{"formula": "layered LiCrO2", "sg": "R-3m", "case": "spins alternating (11-20) planes", "xc": "PBE0", "computed band gap [eV]": 5.5}